Calculated properties

* polar orthorhombic (Pca21) Hf0.5Zr0.5O2 with Er on 6.25% of the cation sites and compensating vacancies on 1.56% of the O sites, (111) film at 0% biaxial strain, one quasi-random Hf15Zr15Er2O63 cell: r2SCAN+rVV10 mean BEC of Er 3.92 e, mean BEC of Hf 5.22 e, mean BEC of Zr 5.30 e, mean BEC of O -2.63 e